| crystal | space group | case | method | result |
|---|---|---|---|---|
| trigonal Zr<sub>6</sub>TaIn<sub>3</sub>C<sub>6</sub>Bi<sub>2</sub> | P3m1 | - | r2SCAN+rVV10 | calculated band gap 0.00 eV |
| tetragonal GaTlZnSb<sub>2</sub> | P4bm | spin-paired calculation | r2SCAN+rVV10 | calculated band gap 0.00 eV |
| rhombohedral La<sub>3</sub>Ge<sub>2</sub>(11-26) slab | R-3 | - | r²SCAN | surface energy σ 0.90 J m-2 |
| Bi3PtGe2O11 | P222 | - | r²SCAN | D<sub>calc</sub> 9.57 g cm⁻³; E<sub>hull</sub> (compound itself excluded from the hull) 27 meV per atom; cohesive energy 4.36 eV per atom; total DOS at the Fermi energy 0.13 per eV per atom |